DFT results

TiSn2Te6 in R-3
functional: r2SCAN+rVV10
density of states within about 0.2 eV of the Fermi level: 0.675 states/eV per atom

Mn6FeAlO2 in Fm-3m
functional: PBEsol
density of states within about 0.2 eV of the Fermi level: 0.974 states/eV per atom
spin polarisation near the Fermi level: -15.95 %
shear modulus (Hill average): 43.31 GPa
Young's modulus (Hill average): 112.2 GPa
elastic constant C11: 163.9 GPa
elastic constant C12: 55.34 GPa

Na4Si3Ge in Pmm2, (010)-plane biaxial strain: -0.5%
functional: LDA
density of states within about 0.2 eV of the Fermi level: 0.263 states/eV per atom

TiIrCu4 in F-43m
functional: HSE06
density of states within about 0.2 eV of the Fermi level: 0.653 states/eV per atom

RuFeCu4 in Pmmm
functional: r2SCAN
density of states within about 0.2 eV of the Fermi level: 0.732 states/eV per atom
spin polarisation near the Fermi level: -33.54 %
largest spin moment on one atom: 3.005 μB

L12 VRh3, (001)-plane biaxial strain: +1.6%
functional: vdW-DF-C09
remark: doubtful: the average over energy may be far from the value at the Fermi level itself, and can even change the other way
density of states within about 0.2 eV of the Fermi level: 0.619 states/eV per atom

Cs2LiVI6 in P-3m1
functional: LAK
density of states within about 0.2 eV of the Fermi level: 0.697 states/eV per atom
spin polarisation near the Fermi level: 99.72 %
largest spin moment on one atom: 2.071 μB

Hf3Zr3VBi2 in P-62m
functional: SOGGA
density of states within about 0.2 eV of the Fermi level: 0.778 states/eV per atom

Ti2CoSb in P21/m, on the lattice of Zr2CoSb
functional: HSE06
density of states within about 0.2 eV of the Fermi level: 0.436 states/eV per atom

TaCo in Pm-3m
functional: optB88-vdW
remark: not the ground state
density of states within about 0.2 eV of the Fermi level: 1.177 states/eV per atom
mean Fermi velocity: 2.525 10⁵ m/s
spin polarisation near the Fermi level: -8.46 %
largest spin moment on one atom: 1.358 μB

Ti5W in Amm2
functional: HSE06
density of states within about 0.2 eV of the Fermi level: 0.760 states/eV per atom

Ru2AgCu3 in Amm2, uniaxial strain ε = +3% along [001]
functional: LDA
density of states within about 0.2 eV of the Fermi level: 1.132 states/eV per atom

BaSrAgCuO4 in Pmmm, under +1.2% shear between [100] and [001]
functional: LDA
density of states within about 0.2 eV of the Fermi level: 0.214 states/eV per atom

AlIn2N2P in P3m1, +1.12% shear strain between [11-20] and [1-100]
functional: HSE06
density of states within about 0.2 eV of the Fermi level: 0.061 states/eV per atom

LiTiPb2O6 in R3, uniaxial strain ε = +1.5% along [1-100]
functional: HSE06
density of states within about 0.2 eV of the Fermi level: 0.184 states/eV per atom

Ir7Ga in Fm-3m
functional: WC
remark: doubtful
density of states within about 0.2 eV of the Fermi level: 0.814 states/eV per atom

In4N2AsSb in P-4m2
functional: SCAN
density of states within about 0.2 eV of the Fermi level: 0.237 states/eV per atom

Ta2Ag3 in I4/mmm
functional: r2SCAN
density of states within about 0.2 eV of the Fermi level: 0.704 states/eV per atom

BaRuAs in P4/nmm
functional: rVV10
density of states within about 0.2 eV of the Fermi level: 0.757 states/eV per atom
shear modulus (Hill average): 19.65 GPa
Young's modulus (Hill average): 48.82 GPa
elastic constant C11: 93.40 GPa
elastic constant C12: 24.50 GPa
elastic constant C13: 16.46 GPa

CaCu4In in F-43m, (110)-plane biaxial strain: +1%
functional: WC
density of states within about 0.2 eV of the Fermi level: 0.458 states/eV per atom

Ir8Ga in I4/mmm
functional: HSE06
density of states within about 0.2 eV of the Fermi level: 0.751 states/eV per atom

Ti3Pb5 in Pmmm
functional: PBEsol
density of states within about 0.2 eV of the Fermi level: 0.678 states/eV per atom

TiCo2Al5 in P2/m
functional: PBEsol
density of states within about 0.2 eV of the Fermi level: 0.618 states/eV per atom
shear modulus (Hill average): 60.29 GPa
Young's modulus (Hill average): 157.3 GPa
Poisson's ratio (Hill average): 0.305
longitudinal speed of sound in a polycrystal: 6.854 km/s
transverse speed of sound in a polycrystal: 3.631 km/s

BaRhCoSn2 in P4/nmm, using the BaRhIrSn2 cell parameters
functional: HISS
remark: doubtful
density of states within about 0.2 eV of the Fermi level: 0.485 states/eV per atom

Ni4Pd3In3 in P2/m, using the Ni4Cu3In3 cell parameters
functional: HISS
remark: doubtful: a control may not isolate what it is meant to, or may not be quite as described
density of states within about 0.2 eV of the Fermi level: 0.323 states/eV per atom

Ni3Sb2 in Ibam
functional: HSEsol
density of states within about 0.2 eV of the Fermi level: 0.362 states/eV per atom

TiSnTaTe6 in P3m1
functional: LDA
density of states within about 0.2 eV of the Fermi level: 0.656 states/eV per atom

Sr2Rh3Pt in R-3m, at 2.5 GPa
functional: HSE06
density of states within about 0.2 eV of the Fermi level: 0.402 states/eV per atom

Ba2CuPd3Zn4 in C222
functional: r2SCAN+SOC
density of states within about 0.2 eV of the Fermi level: 0.443 states/eV per atom

TiW2CrN2 in P4mm
functional: LDA
density of states within about 0.2 eV of the Fermi level: 0.330 states/eV per atom

CaCu2Ga in R-3m
functional: PBEsol
density of states within about 0.2 eV of the Fermi level: 0.429 states/eV per atom
mean Fermi velocity: 7.201 10⁵ m/s
shear modulus (Hill average): 33.57 GPa
Young's modulus (Hill average): 85.44 GPa
elastic constant C11: 168.4 GPa
elastic constant C12: 58.32 GPa

Ba2LaIrO6 in C2/m, +1% biaxial strain in the (001) plane, other dimensions held
functional: PBEsol
density of states within about 0.2 eV of the Fermi level: 0.356 states/eV per atom
spin polarisation near the Fermi level: -91.26 %
largest spin moment on one atom: 0.845 μB
energy relative to the unstrained cell: 2.482 meV/atom
mean in-plane stress, positive in tension: 2.723 GPa